Simulation summary

[PET-OMat-S (machine-learned potential)] PtNiGeSi [P21/m, No. 11]: Hill shear modulus = 57.63 GPa, polycrystalline Young's modulus (Hill) = 152.8 GPa
[GFN1-xTB (tight binding)] W14TaMo [I-42m, No. 121]: Hill shear modulus = 77.05 GPa, polycrystalline Young's modulus (Hill) = 211.4 GPa, highest phonon frequency at q = 0 for the cell used in the calculation = 405.9 cm⁻¹, E_mix (ref. W7Mo and W7Ta, both P-4m2) = -51.52 meV atom⁻¹, Poisson's ratio (Hill) = 0.372
[PET-OMat-S (machine-learned potential)] Ge5Si9 [R3m, No. 160]: Hill shear modulus = 55.58 GPa, polycrystalline Young's modulus (Hill) = 133.6 GPa, elastic constant C11 = 156.8 GPa, elastic constant C12 = 38.52 GPa, elastic constant C13 = 29.02 GPa, elastic constant C33 = 165.7 GPa
[MACE-MPA-0 (machine-learned potential)] VPtNi [Imm2, No. 44]: Hill shear modulus = 103.9 GPa, polycrystalline Young's modulus (Hill) = 273.2 GPa
[LAK] ScIn3N4 [Pm-3m]: Hill shear modulus = 103.0 GPa, polycrystalline Young's modulus (Hill) = 258.0 GPa, E_mix (ref. InN and ScN, both Fm-3m) = 46.57 meV atom⁻¹, Poisson's ratio (Hill) = 0.252, polycrystalline longitudinal sound velocity = 6.537 km s⁻¹, isotropic aggregate V_S = 3.765 km s⁻¹
[Stillinger-Weber (force field)] Cd3SSeTe [Imm2]: Hill shear modulus = 27.72 GPa, polycrystalline Young's modulus (Hill) = 70.27 GPa, Poisson's ratio (Hill) = 0.267, polycrystalline longitudinal sound velocity = 3.961 km s⁻¹, isotropic aggregate V_S = 2.232 km s⁻¹, θ_D from elastic constants = 241.6 K
[PET-MAD-S 1.6 (machine-learned potential)] W2MoGe3Si3 [Cm, No. 8]: Hill shear modulus = 151.9 GPa, polycrystalline Young's modulus (Hill) = 358.1 GPa, Poisson's ratio (Hill) = 0.179, polycrystalline longitudinal sound velocity = 6.239 km s⁻¹, isotropic aggregate V_S = 3.901 km s⁻¹, θ_D from elastic constants = 528.9 K
[LDA] corundum-type In2O3 [R-3c]: Hill shear modulus = 64.45 GPa, polycrystalline Young's modulus (Hill) = 172.2 GPa, elastic constant C11 = 297.6 GPa, elastic constant C12 = 163.2 GPa, elastic constant C13 = 121.1 GPa, elastic constant C33 = 209.9 GPa; vs observed: In2O3 (phase not stated): Young's modulus 160.03 GPa (film, 298 K, crystallised by plasma bombardment at -800 V bias, on glass, 30 nm indentation depth, nanoindentation)
[PBEsol] Al2AsP [Cm, No. 8]: Hill shear modulus = 42.49 GPa, polycrystalline Young's modulus (Hill) = 108.1 GPa
[LDA] Hf4TiSnSi2O16 [P-4m2]: Hill shear modulus = 72.57 GPa, polycrystalline Young's modulus (Hill) = 197.0 GPa, highest phonon frequency at q = 0 for the cell used in the calculation = 1022 cm⁻¹, E_mix (ref. Hf2SnSiO8 and Hf2TiSiO8, both I-4m2) = 3.482 meV atom⁻¹, Poisson's ratio (Hill) = 0.357, polycrystalline longitudinal sound velocity = 6.703 km s⁻¹
[PBE] YSc4N5 [I4/m]: Hill shear modulus = 142.9 GPa, polycrystalline Young's modulus (Hill) = 341.6 GPa, elastic constant C11 = 372.7 GPa, elastic constant C12 = 92.31 GPa, elastic constant C13 = 97.57 GPa, elastic constant C33 = 359.1 GPa
[PET-OMat-S (machine-learned potential)] Zn3HgCd4Te8 [C2, No. 5]: Hill shear modulus = 16.21 GPa, polycrystalline Young's modulus (Hill) = 42.42 GPa, highest phonon frequency at q = 0 for the cell used in the calculation = 166.0 cm⁻¹, E_mix (ref. ZnCdTe2 and HgCdTe2, both I-42d) = 3.526 meV atom⁻¹, Poisson's ratio (Hill) = 0.309, polycrystalline longitudinal sound velocity = 3.191 km s⁻¹